Computed values

| Compound | Symmetry | System | Method | Remark | Result |
|---|---|---|---|---|---|
| FeMgO$_{4}$Sn | No. 91 | - | r2SCAN+U | - | density 5.30 g/cm³; energy above competing phases -7 meV/atom |
| AgAl$_{2}$CuS$_{4}$ | No. 82 | - | r²SCAN | - | bulk modulus 79 GPa |
| GeSn$_{2}$ | No. 9 | - | r²SCAN | - | formation energy 0.03 eV per atom |
| Cr$_{2}$RuS$_{5}$ | No. 2 | - | r2SCAN+rVV10 | - | largest atomic moment 2.61 μB; magnetisation 0.00 T; size of the spin polarisation at Fermi level 0.00 %; lead of parallel spins over the best other order -18 meV per magnetic atom |
| AlZr$_{3}$ | No. 86 | without spin polarization | r²SCAN | - | formation energy -0.21 eV per atom |
| FeSiZr | No. 189 | - | r²SCAN | the magnetic order is undecided | largest atomic moment 2.29 μB; magnetisation 0.13 T; size of the spin polarisation at Fermi level 13 %; lead of parallel spins over the best other order -90 meV per magnetic atom |
| MnNTa | No. 129 | - | r²SCAN | - | largest atomic moment 2.94 μB; magnetisation 0.00 T; size of the spin polarisation at Fermi level 0.00 %; lead of parallel spins over the best other order -73 meV per magnetic atom |
| silver astatide | No. 216 | - | r2SCAN+rVV10 | with spin-orbit coupling | energy above competing phases 79 meV/atom |
| CFe$_{4}$ | No. 178 | double counting: fixed, kelvin: 600 | r2SCAN+DMFT at 600 K with a fixed double counting | - | magnetic ions' share of the states at the poorer edge of the gap by DMFT, taken as 0 if there is no gap or a wide band sets it 0.00 % |
| Ni2SiO4 | Fd-3m | - | r2SCAN+U | - | magnetic moment 0.00 μB per atom |
| Cu$_{5}$GaO$_{3}$S | No. 14 | - | r2SCAN+rVV10 | - | volume 13.1 Å³ per atom |
| SrGe2Si2O7 | R-3 | - | r²SCAN | - | shear modulus 38 GPa; Young's modulus 97 GPa |